Calculated properties

Compound & Space group & Theory & Enthalpy of formation [eV atom⁻¹] \\
\hline
AlMn$_6$Ge & C2/m & r2SCAN+rVV10 & -0.20 \\